Compound  Case  Functional  Remark  Lowest-energy charge state over the entire In0.5Ga0.5As bandgap [e]
interstitial H near the interface of Al2O3 on cation-terminated In0.5Ga0.5As(001)  5.1 Å into the amorphous Al2O3 from interface 1, the upper cation-terminated (001) face of In0.5Ga0.5As against Al2O3, bonded to 1 O at charge +1, bonded to 2 Al at charge -1  TASK  one site in one model; shallow levels aren't counted; includes a wider rearrangement of the stack  1